First-principles data

amorphous Ga-Zn oxide (Ga:Zn = 5:1), Ga atom (bonded to 5 O at 1.87 to 2.04 Å), defect-free, quenched sample 3
functional: r2SCAN with semicore states
remark: such values missed their lab check; a learned potential made the glass
⁷¹Ga NMR quadrupolar coupling parameter C_Q: 6.4 MHz

decomposition of adsorbed Mo(acac)3 to adsorbed Mo(acac)2 and adsorbed acetylacetonate on the molybdenum (110) surface precovered with 9.1 hydrogen atoms per square nanometer, 1.75 nm² cell, acac: acetylacetonate
functional: rev-vdW-DF2
remark: this method missed its lab check on clean surfaces' barriers
activation barrier relative to the adsorbed reactant: 0.45 eV
transition-state energy relative to the gas-phase reactant: -5.03 eV

OH-terminated α-cristobalite SiO₂(101) with 4.9 single Si-OH groups per nm², band of the O-H stretch of hydrogen-bonded OH bonded to Si (one mode per cell) at the reacting site before the step B-O-H* + Hf(NMe2)4 → B-O-Hf(NMe2)3* + HNMe2 (earlier: BCl3 binds at O-H and loses Cl as HCl, then H2O replaces the grafted group's Cl with OH, releasing HCl (twice)), slab model with a cell area of 1.6 nm²
functional: r2SCAN+rVV10
remark: not checked against measurements
infrared band strength per cell for out-of-plane polarisation: 50 km/mol

rutile cell of 16 TiO₂ formula units with 1 Ti replaced with B and 1 H inserted interstitially, lowest-energy configuration found, relaxed to zero stress, space group P1, parent rutile axes with a ≤ b
functional: LDA
remark: the same calculation in r2SCAN+rVV10 missed its lab check; the rutile cell can't hold a distortion that may lower it; the cell is polar, so this may be a frozen ferroelectric's response; undoped rutile TiO2 comes out much too soft
frequency of the a-polarised soft phonon: 78 cm^-1
ω_soft (E ∥ b): 90 cm^-1
c-axis soft-mode frequency: 96 cm^-1
soft-mode dielectric strength normalised to the sum over all polar phonons (E ∥ a): 0.17
fraction of the b-axis ionic permittivity due to the soft mode: 0.13
ratio of the soft-mode dielectric strength to the ionic permittivity along c: 0.12

C-type yttrium oxide, point defect Si_{Y}, at the Y site with 6 O neighbors (average distance 2.28 Å), spin moment 1 μB in the 0 charge state and 0 μB in the -1 charge state, with the 0 charge state in a metastable structure
functional: HISS
remark: it has rearranged away from the named sites; one charge is never the lowest (negative U); such values missed their lab check
vertical emission energy for radiative capture of an electron by the defect in charge state 0: 0.40 eV
vertical absorption energy for exciting an electron from the defect at charge -1 to the conduction band: 3.53 eV

chlorine substituting for Si at the Σ9 (221)[11̄0] symmetric tilt grain boundary in fluorite CoSi₂, 0.79 at/nm² of solute
functional: PBEsol
remark: not checked against measurements
E_seg (best site, relative to the matching site in bulk CoSi₂, negative if bound): -0.82 eV

one Si atom on free-standing pristine monolayer h-BN, where it lands
functional: r2SCAN+rVV10
remark: within the noise
2nd highest guest harmonic frequency in the rigid-sheet approximation: 93 cm^-1
wavenumber of the guest's 3rd highest vibration in the harmonic approximation (sheet immobilized): 92 cm^-1

amorphous In-Ga-Zn oxide (In:Ga:Zn = 1:4:1), O atom (neighbours Ga at 1.78 Å (which has 4 O), Zn at 1.91 Å (5 O), Zn at 2.02 Å (5 O)), defect-free, quenched sample 5, 1 eV broadening, energy scale calibrated to ZnO's measured peak
functional: r2SCAN with a full core hole
remark: not checked against measurements; a learned potential made the glass
O K-edge σ_abs at peak 1 of 4: 1.26 Mb
O K-edge absorption cross section at the 2nd of 4 peaks: 0.56 Mb
σ_peak (O K-edge XAS, peak 3 of 4): 0.44 Mb
absolute height of the 4th of 4 oxygen K-edge XAS peaks: 0.49 Mb

bare TiN(100), reaction GaMe3 → GaMe2* + Me* (dissociative adsorption), 1.16 nm² cell
functional: rev-vdW-DF2//r2SCAN+rVV10
remark: r2SCAN+rVV10 missed its lab check on barriers; its electronic state is in doubt; the saddle may be that of another motion
ΔE‡ (from the adsorbed state): 1.29 eV
transition-state energy relative to the separated reactants: 0.07 eV
barrier for the reverse reaction: 0.59 eV
maximum uphill energy along the reaction pathway, from any state to any later one: 1.29 eV

SiH(CH₃)₃(ads) → SiH(CH₃)₂(ads) + CH₃(ads) on Pt(111)
functional: rev-vdW-DF2
remark: this method missed its lab check; it probably has a faster way to split
activation barrier relative to the adsorbed reactant: 0.92 eV
transition-state energy relative to the gas-phase reactant: 0.40 eV

ZB gallium arsenide, Se_{As}-Hᵢ associate, charge +1, spin 1/2, about C3v symmetry, nucleus: As with 4 Ga at 2.44 to 2.45 Å, 8.56 Å from the atom with the most spin, mean of 3 alike
functional: PBEsol on HSE06 geometries
remark: this charge is never the stable one; the isotropic part lacks core polarization; in a test radical the isotropic part was over 25% off the all-electron value
isotropic part of the ⁷⁵As hyperfine interaction: 24.3 MHz
⁷⁵As dipolar hyperfine coupling A_dip (A∥ = A_iso + 2A_dip): 4.64 MHz

ordered GeSe₀.₂₅S₀.₇₅ in P1̄, no. 2, point defect Sb_{Se}, alloy with an ordered atomic arrangement
functional: r2SCAN+rVV10
remark: this charge state isn't settled
minimum Sb–S interatomic distance in charge state +1: 2.63 Å
displacement of Sb from the lattice site in charge state +1: 0.62 Å

unsupported 8-cation-layer (011) slab cleaved from ferroelectric o-ZrO₂ (Pca21), c as the polar axis, H⁺ adsorbed on the negative surface and O exchanged for N on the positive surface, 1 of each per cell of area 38 Å²
functional: r2SCAN on r2SCAN+rVV10 geometries
remark: not checked against measurements; the bare film is only metastable
formation energy per surface charge pair from the bare film and NH₃, with H₂O as byproduct (negative values are favorable): 0.531 eV

Pca2₁ HfO₂ with 6.25% Y on cation sites, compensated by vacancies on 1.56% of O sites, (111) film with ε_xx = ε_yy = -3% in the film plane, one Hf₃₀Y₂O₆₃ SQS supercell, homogeneous reversal via space group Pbcm, O atoms traversing the cation planes
functional: r2SCAN+rVV10
remark: not checked against measurements
barrier height for polarization switching: 140.6 meV per formula unit
energy of the polarization-reversed state with respect to the starting state, for a fixed dopant arrangement: 11.1 meV per formula unit
P_s along c (ΔP/2): 66.2 μC cm⁻²
out-of-plane spontaneous polarisation: 39.9 μC cm⁻²

4H-SiC in P63mc, C on Si's site next to P on Si's site, on the quasi-cubic site of Si and the quasi-cubic site of Si, net spin 1 μB at charge 0 and 0 μB at charge -1
functional: DD-r2SCAN
remark: one charge is never the lowest (negative U)
transition level ε(-/0) measured from the VBM: 3.15 eV
transition level ε(-/0) measured down from the CBM: 0.35 eV

Ge(111) with one H bonded to every outermost Ge atom, etch step (*Ge)SiBr3 + Br(g) → *Ge• + SiBr4(g) (Br• breaking the last Si-Ge back bond, from the Si side), in-plane supercell area: 1.25 nm2
functional: rev-vdW-DF2//r2SCAN+rVV10
remark: not checked against measurements; its electronic state is in doubt; without the halogen atom's spin-orbit coupling
reaction energy from the separated reactants to the separated products: -1.35 eV
reaction energy from the separated reactants to the adsorbed products, before desorption: -1.66 eV

H transport along the (101̄1)/[12̄10] symmetric tilt grain boundary in hexagonal close-packed Ti
functional: PBEsol
remark: the same calculation in r2SCAN missed its lab check
relative energy of substitutional H, referenced to the most stable H state there: 1.15 eV
interstitial H energy relative to the most stable H site there: 0.00 eV

amorphous Ga-Zn oxide (Ga:Zn = 2:1), Ga atom (neighbours O at 1.83, 1.83, 1.85 and 1.88 Å; nearest metal Ga at 2.88 Å; 1.93 Å from the defect) at an O vacancy (charge +2; the missing O was bonded to 2 Ga and 1 Zn; nearest metals Ga at 1.9 Å, Ga at 2.2 Å, Zn at 2.5 Å, Ga at 3.4 Å and Ga at 3.5 Å)
functional: r2SCAN ΔSCF
remark: not checked against measurements; a learned potential made the glass; without the cell's charged background, about 0.2 eV higher per unit of positive charge
Ga 2p core-level shift (CLS) from the mean Ga binding energy in the pristine film: 0.60 eV

reaction AlH3(N(CH3)3)* → AlH3* + N(CH3)3* on Al/Ni-terminated NiAl(110) precovered with 1.2 iPr-dad per nm², 1.64 nm² cell, iPr-dad: 1,4-diisopropyl-1,4-diazabutadiene
functional: rev-vdW-DF2
remark: this method missed its lab check on clean surfaces' barriers; the barrier may be too high, as the path starts above the reactants' lowest state; the clean surface's cell may differ in width; the clean surface's value is doubtful
ΔE_TS relative to the clean surface (gas-phase reference for both): 0.27 eV

Ir/Ni(100) (single adatom)
functional: transition-state theory on r2SCAN+rVV10 with RPBE's prefactor
remark: this method missed its lab check on barriers; the prefactor is assumed, and may be tenfold off
rate constant k_ex(25 °C) per path for exchange with a surface atom: 3.9e-06 s⁻¹
rate constant k_ex(100 °C) per path for exchange with a surface atom: 0.015 s⁻¹
rate constant k_ex(250 °C) per path for exchange with a surface atom: 180 s⁻¹
rate constant k_ex(400 °C) per path for exchange with a surface atom: 32000 s⁻¹

monolayer boron phosphide on a polar monolayer of CuInP2Se6, 2×2 on 1×1 cells, the polar layer strained to fit, the polar layer's dipole away from boron phosphide, which lies on its side without the Cu
functional: HSE06 on r2SCAN+rVV10 geometries
remark: not checked against measurements
valence band offset (boron phosphide's edge minus the polar layer's): 0.802 eV
valence band edge of boron phosphide relative to the vacuum below the polar layer: -5.188 eV
conduction band offset (boron phosphide's edge minus the polar layer's): 0.167 eV
conduction band edge of boron phosphide relative to the vacuum below the polar layer: -3.835 eV

dissociation step *CHCCHCO → *CHCCH + *CO on the (110) facet of RuAl terminated by both Al and Ru
functional: harmonic transition-state theory on RPBE//rev-vdW-DF2
log10 k_fwd (s⁻¹) at 200 °C: 8.9
log10 k_fwd (s⁻¹) at 300 °C: 9.7
log10 k_fwd (s⁻¹) at 400 °C: 10.3
log10 of the reverse rate coefficient in s⁻¹ per surface site at 300 °C, for unit coverages of the reacting species: 3.3
log10 of the probability of reaction per surface impingement from the gas at 300 °C: 0.0

bare (001) surface of monoclinic HfO₂, N atom (bonded to 2 C and Hf, and to Hf of the surface; N-C 1.47 Å, N-Hf 2.29 Å, N-surface Hf 2.22 Å) of intact adsorbed HfCp(NMe2)3, at a coverage of 0.95/nm²
functional: r2SCAN ΔSCF on r2SCAN+rVV10 geometries
remark: not checked against measurements; the surface is metastable, as it has a lower form; partly dissociated, with a bond stretched by over 18%; a bond of the surface opens
nitrogen 1s core-electron binding-energy shift relative to N bonded to 2 C and Hf in gaseous HfCp(NMe2)3, averaged over 3 such atoms: 0.32 eV
initial state contribution to the N 1s XPS shift relative to N bonded to 2 C and Hf in HfCp(NMe2)3 vapour, mean of 3 such atoms: 1.38 eV
screening contribution to the N 1s binding-energy shift relative to N bonded to 2 C and Hf in cyclopentadienyltris(dimethylamido)hafnium vapour, averaged over 3 such atoms: -1.06 eV

beta-Si3N4 in P63/m, Os on Si's site, charge +2, spin 1, about Cs symmetry, nucleus: Os with 4 N at 1.81 to 1.89 Å, part of the defect and with the most spin
functional: r2SCAN on HSE06 geometries
remark: transition-metal guests' couplings missed their lab check; the ground state is unsure; the orbital term is left out, and may be large; the isotropic part lacks core polarization; in a test radical the isotropic part was over 25% off the all-electron value
¹⁸⁹Os anisotropic hyperfine parameter b (A_∥ = a + 2b): -17.6 MHz